r2SCAN meta-GGA gives K2Pt(CN)4Br2 [P21/c] a bulk elastic modulus of 14 GPa. r2SCAN+rVV10 predicts that CsPrHgSe3 [Cmcm] has a bulk elastic modulus of 26 GPa.